According to GGA-PBEsol, orthorhombic InAu$_2$Bi (Pmmn) has a formation enthalpy of -0.15 eV per atom.

At the PET-OMAD-S (machine-learned potential) level, cubic AlLaAgIn (F$\bar{4}$3m) shows a formation enthalpy of -0.23 eV per atom.

At the r²SCAN+rVV10 level, orthorhombic Y$_2$RuCoZn (Imm2) shows a formation enthalpy of -0.26 eV per atom.

At the DFT-LDA level, tetragonal CoIn$_2$Cu (P4/mmm) (remark: not the ground state; doubtful: it includes the strain energy of another functional's geometry) shows a formation enthalpy of 0.09 eV per atom.

According to PET-OMat-S (machine-learned potential), Sn2SSe3 (C2) has a formation enthalpy of -0.32 eV per atom.

According to rVV10, rhombohedral SbGaSSe$_2$ (R3m) has a formation enthalpy of -0.43 eV per atom.

According to DFT-LDA, Heusler LiIrGa$_2$ has a formation enthalpy of -0.52 eV per atom.

According to r²SCAN, Ti5Au (Cmmm) has a formation enthalpy of -0.17 eV per atom.

According to PET-OMat-S (machine-learned potential), Mn2FeAl (F-43m) has a formation enthalpy of -0.19 eV per atom.

According to PET-OMat-S (machine-learned potential), rhombohedral Pb$_5$SSe$_2$Te$_2$ (R$\bar{3}$m) has a formation enthalpy of -0.49 eV per atom.

At the GGA-PBEsol level, rhombohedral In$_2$B$_2$P$_3$Sb (R3m) shows a formation enthalpy of 0.14 eV per atom.

At the r²SCAN level, tetragonal DyCoSi$_3$ (I4mm) shows a formation enthalpy of -0.61 eV per atom.